1. La3ScBiSb3 (Amm2): LAK (remark: doubtful: it includes the strain energy of another functional's geometry) formation energy -1.17 eV/atom
2. ScInO3 (Pmn21): PBEsol formation energy -2.45 eV/atom
3. Zn2Cd3S3Se2 (Imm2): vdW-DF2 (remark: doubtful: it includes the strain energy of another functional's geometry) formation energy -0.86 eV/atom
4. GaZnCr4 (P4/nmm): PET-OMat-S (machine-learned potential) (remark: not the ground state) formation energy 0.06 eV/atom